DFT results

| Compound | Space group | Theory | Remark | Magnetic moment [μ_B/atom] |
|---|---|---|---|---|
| CoNi4Be | P4/mmm | r2SCAN | - | 0.00 |
| ZrAs | Fm-3m | r2SCAN | - | 0.00 |
| monoclinic Na2CoGaO4 | Pc | HSE06 | - | 0.00 |
| monoclinic Li2CaI4 | C2/m | r2SCAN+rVV10 | - | 0.00 |
| KH | Fm-3m | r2SCAN | - | 0.00 |
| orthorhombic Sc2RhSn6 | Cmmm | r2SCAN | - | 0.00 |
| tetragonal Mg2Rh | I4/mmm | optB86b-vdW | - | 0.00 |
| rhombohedral Ti3Nb3Sn2 | R32 | r2SCAN | the magnetic order is undecided | 0.22 |
| monoclinic Sb2AsS2 | C2/m | r2SCAN+rVV10 | - | 0.00 |
| orthorhombic CdP2 | - | HSE06 | - | 0.00 |
| tetragonal SrNi2GeAs | I4mm | r2SCAN | - | 0.00 |
| AgGaGeTe4 | I-4 | r2SCAN+rVV10 | - | 0.00 |